Calculated properties

harmonic transition-state theory on rev-vdW-DF2 run on splitting of CC(O)CHCO* into co-products CHC(C)O* and CO* on the (111) face of molybdenum (remark: this method missed its lab check on barriers) finished: log10 of the forward rate constant in s⁻¹ (200 °C) = 5.5, log10 of the forward rate constant in s⁻¹ (300 °C) = 6.8, log10 of the forward rate constant in s⁻¹ (400 °C) = 7.8, log10 of the backward rate constant in s⁻¹ (300 °C, per site at unit coverages) = 4.6